DFT results

compound & space group & system & theory & remark & result \\
\hline
TiCrC$_2$ & R-3m & neutral titanium-on-chromium antisite, cell size N$_{atoms}$ = 28 & DFT-PBE & - & DOS within ~0.4 eV of E$_F$ 0.503 states/eV per atom \\
NbTiO4 & P4/mmm & - & WC & doubtful & DOS within ~0.4 eV of E$_F$ 0.573 states/eV per atom; spin polarization near the Fermi level 76.58 % \\